With r2SCAN-D4/SMD//B3LYP-D4, we obtain for the aqueous cleavage of the Si-H bond of Si(SiH3)2F-H (a cluster model of silicon) by NH2O⁻ (3 further explicit waters, etchant at 1 mol/L, associative path) (remark: this method missed its lab check; the change with temperature is unreliable) a decadic logarithm of the Eyring–Polanyi rate per bond in s⁻¹ at 80 °C with etchant at 1 mol dm⁻³ of 3.3. Calculations on W in place of Si at the coincidence-lattice heterointerface of C54 TiSi2(001) and Ru(0001) (substituting on the most compressed Si site, one solute atom per 0.79 nm², matched at 1:3 surface cells, rotated by 29.9°, Ru strained by 2% and 1.4%, with a the shortest axis and c the longest) with r2SCAN meta-GGA (remark: not checked against measurements; an idealized interface, with no sites tried inside the Ru) yield a ΔE_seg from a substitutional site in bulk TiSi2 (negative = attractive) of -0.68 eV. With TASK on r2SCAN geometries, we obtain for AlAs (space group F-43m) doped with 6.8×10²⁰ cm⁻³ Mg occupying 3.12% of the Al sublattice (non-SOC calculation, ordered array of neutral impurities, host at its undoped r2SCAN lattice constants) (remark: the same calculation in HSE06 missed its lab check) a hole Drude effective mass of 0.588 m₀ and an unscreened Drude plasma energy of 1.26 eV. With HSE06 ΔSCF on r2SCAN+rVV10 geometries, we obtain for a surface O atom (bonded to H and Si, and to In of the adsorbate; 0.1 Å above the adsorbate-free surface's top heavy atom) beside intact adsorbed InMe2(OiPr) on (101) surface of α-cristobalite SiO2 with a single-silanol density of 4.9 nm⁻² (adsorbed at a surface density of 0.61 × 10¹⁴ per cm²) (remark: its lab check passed, but had no case like this; at best metastable, as a reacted form is lower) a binding energy Eb of the oxygen 1s level with respect to the vacuum level of the surface without adsorbates (calibrated to one measured line) of 539.24 eV and an O 1s CLS relative to the substrate component of 1.29 eV. Calculations on an O atom (bonded to 1 In, 1 Ga and 1 Zn; 2.64 Å from the defect) at interstitial H (charge -1; as a hydroxyl; nearest metals Ga at 2.4 Å, Ga at 2.4 Å, Zn at 2.6 Å, Ga at 3.2 Å and Ga at 3.3 Å) in melt-quenched amorphous InGaZnO4 (quench rate 3 K/ps) with HSE06 on r2SCAN geometries (remark: such values missed their lab check; a learned potential made the glass; it may ionize in a larger cell; metals trap two of the electrons, and in HSE06 such forms are almost never as stable as charge +1) yield an electric quadrupole coupling constant C_Q of the O-17 nucleus of 5.49 MHz. With r2SCAN+rVV10, we obtain for the reaction GeH3Cl(g) → GeH3* + Cl* (dissociative adsorption; GeH3 goes to the Si rest atom and Cl to the Si adatom) at an adatom and the nearest rest atom (bare Si and bare Si) on bare Si(111)-(2×2) surface with adatoms (A = 1.54 nm² per surface cell) a R(Ge-Si) in the transition-state geometry, new bond of 2.77 Å, a R(Cl-Si) in the transition-state geometry, new bond of 3.04 Å, a transition-state interatomic distance of the Ge–Cl bond broken in the reaction of 2.33 Å and a lower bound on the imaginary vibrational wavenumber of the transition state of 146 cm⁻¹. With r2SCAN meta-GGA, we obtain for cleavage through a sheet of As on Mo sites in the (100) plane of Mo [Im-3m, #229] (Γ_As = 2.52 nm⁻² (1 per 4 primitive 2D cells), cell charge q = 0, cleaved between atomic planes spaced by 1.58 Å) (remark: r2SCAN probably overstates the clean faces' magnetism) a decohesion energy without relaxation at a separation of 0.25 Å beyond the equilibrium interplanar spacing of 0.427 J/m^2, a decohesion energy without relaxation at a separation of 0.45 Å beyond the equilibrium interplanar spacing of 1.092 J/m^2, a decohesion energy without relaxation at a separation of 0.58 Å beyond the equilibrium interplanar spacing of 1.575 J/m^2, a decohesion energy without relaxation at a separation of 0.65 Å beyond the equilibrium interplanar spacing of 1.838 J/m^2, a decohesion energy without relaxation at a separation of 0.9 Å beyond the equilibrium interplanar spacing of 2.736 J/m^2 and a decohesion energy without relaxation at a separation of 1.4 Å beyond the equilibrium interplanar spacing of 4.188 J/m^2. Calculations on wurtzite GaN alloyed with Li and Nb at 16.7% and 16.7% of the cation sites, respectively (σ = 0, Ga32Li8Nb8N48 SQS (one configuration), homogeneous P reversal, wurtzite → h-BN-like → inverted wurtzite) with r2SCAN+rVV10 yield a volume per cation at the transition state of 22.70 Å³ and a lattice parameter ratio c/a of the transition-state structure of 1.362. With harmonic transition-state theory on rev-vdW-DF2, we obtain for the reaction HCOOH* → COOH* + H* on Ru(0001) precovered with 2.9 PF3 per nm² (1.02 nm² cell) (remark: this method missed its lab check on clean surfaces' barriers) a 200 °C forward rate constant, log10(k/s⁻¹) of 9.8, a 300 °C forward rate constant, log10(k/s⁻¹) of 10.2, a 400 °C forward rate constant, log10(k/s⁻¹) of 10.5 and a log10 of the backward rate constant in site⁻¹ s⁻¹ at 300 °C and unit coverages of 4.4. Calculations on a Ga atom (bonded to 5 O; 3.38 Å from the defect) at interstitial H (charge -1; as a hydroxyl; nearest metals Ga at 2.3 Å, Ga at 2.7 Å, Ga at 2.7 Å, Ga at 2.7 Å and In at 2.8 Å) in non-crystalline In-Ga oxide of metal composition In:Ga = 1:5 with r2SCAN meta-GGA (remark: such values missed their lab check; a learned potential made the glass; metals trap two of the electrons, and in HSE06 such forms are almost never as stable as charge +1; includes a lasting rearrangement of the glass) yield a gallium-71 quadrupolar coupling C_Q of 12.9 MHz and an EFG asymmetry parameter η of 0.84. Calculations on O-deficient site (V_O) with added H close to the a-Hf0.5Zr0.5O2/a-SiO2 interface (d_int = 0.3 Å (in a-Hf0.5Zr0.5O2, from interface #1)) with HSE06 hybrid DFT (remark: one site in one model; includes a wider rearrangement of the stack; its depth differs with its charge; not checked against measurements) yield a binding energy of H relative to a free H atom (positive if bound), Fermi level at the CBM of amorphous Hf0.5Zr0.5O2 of 3.85 eV. With r2SCAN ΔSCF, we obtain for the nearest metal to an H on metal at an O vacancy holding one H (charge +1) in non-crystalline In-Ga oxide of metal composition In:Ga = 1:2 (remark: not checked against measurements; a learned potential made the glass; without the cell's charged background, about 0.2 eV higher per unit of positive charge; some sites aren't minima in HSE06; some sites include a lasting rearrangement of the glass) a mean Ga 2p core-level binding-energy shift over 21 Ga sites (relative to the Ga mean in the defect-free film) of 0.12 eV, a Ga 2p XPS binding-energy shift from the element's average in the defect-free film (lowest of 21 sites occupied by Ga) of -0.46 eV, a XPS binding-energy shift of Ga 2p from the gallium average in the defect-free film (highest value among 21 sites where the probed atom is Ga) of 0.45 eV, a ΔEB(Ga 2p) averaged over the 13 sites with a first coordination shell of 3 O and 1 H, measured from the mean Ga value in the film without defects of 0.11 eV and a ΔEB(Ga 2p) averaged over the 8 sites with a first coordination shell of 4 O and 1 H, measured from the mean Ga value in the film without defects of 0.14 eV. With rev-vdW-DF2, we obtain for an ordered monolayer of the alcohol C10H5F17O (R-OH → RO* + ½ H2, R = 1H,1H,2H,2H-perfluorodecyl) on bare Co(0001) substrate (molecules packed at 3.17 per nm², 1 to a cell) a number of gauche defects in the tails of 0 per cell, a mean molecule–substrate bond count of 3 per molecule and an average adsorbate–substrate bond length d(O–Co) of 2.00 Å. Calculations on an anatase TiO2 supercell of 16 formula units with 1 Nd and 1 Ta substituting for Ti (lowest-energy configuration found, zero stress, space group P1, axes of the ideal anatase cell with a ≤ b) with PBEsol on r2SCAN+rVV10 geometries (remark: not checked against measurements) yield a mean Born dynamical charge of tantalum in the a direction of 7.19 e, a site-averaged b-axis Born effective charge of tantalum of 6.80 e, an average c-axis Born charge of tantalum of 6.94 e, a mean Born dynamical charge of oxygen in the a direction of -3.08 e, a site-averaged b-axis Born effective charge of oxygen of -3.09 e and an average c-axis Born charge of oxygen of -2.71 e. With HSE06 hybrid DFT, we obtain for Sc substituting for Zr in monoclinic ZrO2 (charge +1, spin 1, about C1 symmetry, nucleus: O with 2 Zr at 2.04 to 2.08 Å and 1 Sc at 2.17 Å, 2.57 Å from the atom with the most spin) (remark: a lower, rearranged state exists) a ¹⁷O A_iso of -7.03 MHz, an axial component of the ¹⁷O hyperfine tensor, (A∥ − A_iso)/2 of -6.77 MHz, an oxygen-17 quadrupole coupling constant (QCC) of -1.42 MHz, an EFG asymmetry parameter η of 0.67, a Voronoi atomic spin population ρ of 0.080 electrons and a PAW-sphere s spin population of the atom of 0.002 electrons. With r2SCAN+rVV10, we obtain for the reaction H2Se(g) → SeH* + H* (dissociative adsorption; SeH goes to the In atom and H to the P atom) at two bonded surface atoms (bare In and bare P) on clean (110)-oriented InP surface (A = 1.47 nm² per surface cell) (remark: not checked against measurements) a pre-reaction adsorption energy, negative when bound of -0.93 eV and a ΔE_rxn from the separated reactants to the product of -1.39 eV.